Simulation summary

## Si0.5Ge0.5(100)-(2×1), with one H on each dimer atom, S atom (bonded to Si and Ge of the surface) of adsorbed atomic S, coverage 0.82 per nm²
r2SCAN ΔSCF on r2SCAN+rVV10 geometries results
remark: its lab check passed, but had no case like this; one random arrangement of the alloy; a bond of the surface opens
EB(S 2p3/2) (adsorbate-free surface E_vac = 0, calibrated to one experimental line): 166.31 eV

## zinc-blende ZnS(110) with as many H2S as top-layer Zn, one in three dissociated to SH and H, surface S atom (bonded to Zn, and to Si of the adsorbate; accepting 2 H bonds from S; 0.1 Å below the adsorbate-free surface's top heavy atom) beside the adsorbed product of the step S-H* + SiH3(NiPr2) → S-SiH3* + HNiPr2, coverage 0.82 per nm²
r2SCAN ΔSCF on r2SCAN+rVV10 geometries results
remark: its lab check passed, but had no case like this; the surface is metastable, as it has a lower form; the product may have lower forms
EB(S 2p3/2) (adsorbate-free surface E_vac = 0, calibrated to one experimental line): 166.28 eV
ΔEB(S 2p3/2) relative to the substrate line: -0.08 eV
initial-state term of ΔEB(S 2p3/2) relative to the substrate line: -0.59 eV
final-state contribution to the S 2p3/2 core-level shift relative to the substrate peak: 0.51 eV

## hydroxyl-terminated monoclinic HfO2 (-111) (terminal OH: 2.3 nm⁻², bridging OH: 2.3 nm⁻², H2O: 2.3 nm⁻²), S atom (bonded to H and C, and to Hf of the surface) of intact adsorbed EtSH, coverage 0.76 per nm²
PBEsol ΔSCF on r2SCAN+rVV10 geometries results
remark: its lab check passed, but had no case like this
EB(S 2p3/2) (adsorbate-free surface E_vac = 0, calibrated to one experimental line): 168.67 eV

## pristine Cu2O(111), S atom (bonded to H and C, and to Cu of the surface) of intact adsorbed EtSH, coverage 0.81 per nm²
HSE06 ΔSCF on r2SCAN+rVV10 geometries results
remark: its lab check passed, but had no case like this; another termination may be more stable; the surface is metastable, as it has a lower form; less sure, as electrons probably drifted into a level that the hole pulls down
EB(S 2p3/2) (adsorbate-free surface E_vac = 0, calibrated to one experimental line): 169.53 eV